Calculated properties

[optB86b-vdW] BeCdSSe (No. 156): bulk modulus = 61 GPa
[PBEsol] ZrTiHf2N4 (No. 119): bulk modulus = 278 GPa